crystal, space group, system, theory, remark, result
non-crystalline In-Zn oxide of metal composition In:Zn = 1:2, -, "Zn atom (bonded to 4 O; 2.83 Å from the defect) at interstitial H (charge -1; as H on metal; nearest metals Zn at 1.5 Å, In at 2.2 Å, Zn at 2.5 Å, In at 2.6 Å and Zn at 2.8 Å)", LAK on r2SCAN geometries, such values missed their lab check; a learned potential made the glass; usually not the lowest form at this charge; includes a lasting rearrangement of the glass, ⁶⁷Zn NMR quadrupolar coupling parameter C_Q 19.2 MHz
underdense amorphous InGaZnO4 of density 5.24 g/cm³, -, "O atom (bonded to 1 In and 2 Ga; 3.87 Å from the defect) at an O vacancy holding two H (charge +2; as one H on metal and a hydroxyl; the missing O was bonded to 2 In and 2 Zn; nearest metals Zn at 1.9 Å, Zn at 2.0 Å, In at 2.3 Å, In at 2.7 Å and Ga at 3.5 Å)", DFT-r2SCAN, "not checked against measurements; a learned potential made the glass; without the cell's charged background, about 0.2 eV higher per unit of positive charge; with the core hole its sign may differ", "ΔE_B(O 1s, initial state) with respect to the pristine-film O average -0.10 eV; defect-induced initial-state shift in the O 1s binding energy of the same atom 0.12 eV"
non-crystalline SiCN hydrogenated to 39 at.% H (cell formula Si36N22C28H54), -, "reaction Si-C + HBr → Si-Br + H-C of one molecule with one Si-C bond, at one 1.91 Å bond picked as typical, with the attacked Si bonded to 1 N and 3 C, and the leaving C to 4 Si at angles of 99°, 102° and 108° to the bond, before the molecule comes", r2SCAN+rVV10, the glass is a bond-switching model, Bader charge on Si at the site of attack 2.85 e; Bader charge on the leaving C atom -2.76 e
aqueous-phase [Zn(C3H6NO2)(H2O)4]+, -, "octahedral, singlet, ligand bound by 1 amine N and 1 carboxyl O; ligand, in any protonation state: L-alaninate", ωB97M-V/SMD//B3LYP-D4 with no outer waters, -, Zn–ligand Wiberg bond order (carboxyl O donor) 0.13; WBI of the Zn–N bond to the ligand's amino group 0.16; min. Zn–O(aqua) Wiberg bond order (WBO) 0.09; highest WBI among the Zn–H2O bonds 0.11
"gaseous CdC10H20N2S4, the monomer of Cd2(S2CNEt2)4", -, "from the crystal with space group P21/c, 2 formula units per primitive cell", rev-vdW-DF2, -, electric dipole moment 0.00 D; lowest harmonic frequency 15 cm-1
gas-phase dissociation SiCl(OMe)2 → SiCl(OMe) + OCH3, -, -, ωB97M-V//ωB97X-D3(BJ), not checked against measurements, bond cleavage energy at 0 K 2.65 eV
amorphous HfO2 with 6.7 OH per nm², -, "reaction [C6H6N]* + Hf(MeCp)2Me2 → Me* + [C6H6N]Hf(MeCp)2Me (Hf(MeCp)2Me2 = dimethylbis(methylcyclopentadienyl)hafnium) at a full inhibitor layer of aniline (bound by aniline + OH* → C6H6N* + H2O; 4.2 per nm²), less one molecule per cell,, 1.19 nm² cell", rev-vdW-DF2//r2SCAN+rVV10, "not checked against measurements; from a constrained structure, not a true saddle; one patch of a glass that a learned potential made", transition-state energy relative to the separated reactants 1.15 eV; ΔE‡ (from the adsorbed state) 1.87 eV
N on O's site in a stack of monoclinic HfO2(010) between TiN(001) electrodes, -, "7.0 Å from the electrode's outer plane at interface 1, in the monoclinic HfO2, at a site bonded to 3 Hf, 9.4×10¹³ per cm²", DFT-r2SCAN, one site in one model, "charge state at the electrode Fermi level -1 e; defect-to-electrode electron transfer (Bader charge analysis) -0.51; nitrogen Bader charge -1.75 e; nearest-neighbor distance of the N atom, to Hf 2.08 Å"
"As dangling bond (backed by one Al, one Ga and one In) near the interface of Al2O3 on As-terminated In0.5Ga0.5As(001)", -, "1.0 Å into the In0.5Ga0.5As from interface 2, the lower As-terminated (001) face of In0.5Ga0.5As against Al2O3, total charge 0, reaction: As-H + H′2 → As-H′ + HH′", HISS, one path at one site in one model; an end point may not be fully relaxed; not checked against measurements, ΔE_IS relative to a lone neutral passivated DB and H2 gas 0.28 eV
cubic Pt, Fm-3m, "unsupported (111) film with a thickness of 4.98 nm, made, 22 atomic layers, 300 K, current along [1-21]", RPBE on rescaled PBEsol geometries, not checked against measurements, ballistic Landauer conductance per width 112 G₀/nm; Sharvin conductance per unit cross section G_Sh/A 1.71 ×10¹⁵ S/m²; ballistic conductance per area normalized to the bulk value 0.835; fraction of bulk conductivity at the same constant scattering time 0.724
bare (110) face of NiAl, -, "surface Al atom (bonded to 6 Ni and 4 Al, and to N of the adsorbate; 0.1 Å above the adsorbate-free surface's top heavy atom) beside intact adsorbed NO, coverage 1.08 per nm²", PBEsol ΔSCF on r2SCAN+rVV10 geometries, "its lab check passed, but had no case like this; its calibration, in a metal, may not carry over", Al 2p3/2 core-level binding energy relative to E_F (calibrated against one experimental peak) 72.96 eV
Cl⁺ fragment ion production via e⁻ + AlCl2(NH2) → AlCl(NH2) + Cl⁺ + 2e⁻ in the gas phase, -, -, B2GP-PLYP-D3(BJ)//ωB97X-D3(BJ), not checked against measurements, thermodynamic threshold (T = 0 K) 17.92 eV
isolated Sb⁰–Cs⁰ atom pair, -, "lowest electronic state found, classical scattering by the repulsive part of the potential, by centre-of-mass energy", scalar-relativistic LDA, not checked against measurements, σ_m at 100 eV 6.19 Å²; σ_m at 300 eV 3.85 Å²; σ_m at 1000 eV 2.15 Å²; σ_m at 3000 eV 1.14 Å²
short-circuited SrMoO3/PbTiO3/SrMoO3 (001) capacitor with a tetragonal P4mm film and SrO-terminated electrodes, -, "17 cation planes thick, ending in TiO2, cubic perovskite SrMoO3 strained to fit the film, abrupt single-domain model", PBEsol on r2SCAN+rVV10 geometries, "not checked against measurements; sensitive to the k-mesh; carriers spilled into the film in r2SCAN+rVV10, so barriers and fields reflect a pinned band edge, not the interface", out-of-plane internal field E_int in the film (positive if parallel to the polarization) -3.0 MV/cm
S substituting for Si at the coincidence interface of tetragonal MoSi2(110) with Ti(0001), -, "substituting for Si 1.0 Å from the interface plane, one solute atom per 0.71 nm², matched at 4:9 surface cells, rotated by 0.1°, Ti strained by 2.8% and 2.5%", DFT-r2SCAN, "not checked against measurements; an idealized interface, with no sites tried inside the Ti; a lower structure may exist; a lower, rearranged form isn't counted", "bulk-to-segregation-site energy difference for the solute, substitutional in bulk MoSi2 as reference (negative = exothermic segregation) -1.35 eV"
gas-phase Co(CO)2(NO) fragmentation yielding Co(CO)2 and NO, -, -, B2GP-PLYP-D3(BJ)//ωB97X-D3(BJ), not checked against measurements; the double hybrid and the other functionals disagree; spin-contaminated, bond cleavage energy at 0 K 0.52 eV